Formula	System	Functional	Remark	Infrared intensity per cell for polarization perpendicular to the surface [km/mol]
β-Si3N4(10-10) with 4.5 NH2/nm² and 4.5 NH/nm²	band of the Si-N stretch of NH2 bonded to Hf and Si (mixed with the wag of NH2 bonded to Si; 2 modes per cell) at the reacting site after the step N-H* + Hf(NMe2)4 → N-Hf(NMe2)3* + HNMe2, supercell cross-section 1.3 nm²	r2SCAN+rVV10	not checked against measurements; the product may have lower forms	46
alpha-cristobalite SiO2 (101) surface carrying 4.9 × 10¹⁴ single silanols/cm²	band of the antisymmetric Si-O stretch of O bonded to two Si (one mode per cell) at the reacting site before the step O-SiMe3* + AlMe3 → O-AlMe2* + SiMe4 (earlier: SiMe3(NMe2) binds at O-H and loses NMe2 as HNMe2), supercell cross-section 1.6 nm²	r2SCAN+rVV10	not checked against measurements	350
otherwise H-passivated Si(001)-(2×1) surface	band of the Si-Cl stretch of Cl bonded to Si (one mode per cell) at the reacting site before the step Cl* + H* → HCl(g) (with both atoms from the first of two neighbouring top atoms that aren't dimerised (SiH-Cl and SiH-H); each site atom also has an outer H), supercell cross-section 2.4 nm²	DFT-PBEsol	not checked against measurements	22